crystal	system	theory	length of the shortest molybdenum–molybdenum bond [Å]	largest bonded Mo–Mo distance [Å]	smallest r(Mo–C) to the adsorbed species [Å]	maximum bond length r_max(Mo–C_ads) [Å]	distance from surface Mo to the bonded N atom of the adsorbate [Å]
bare Mo(110)	surface Mo atom (bonded to 10 Mo, and to 2 C and N of the adsorbate; 0.1 Å below the adsorbate-free surface's top heavy atom) beside intact adsorbed benzotriazole, coverage 0.89 per nm²	r2SCAN+rVV10	2.61	3.23	2.19	2.47	2.30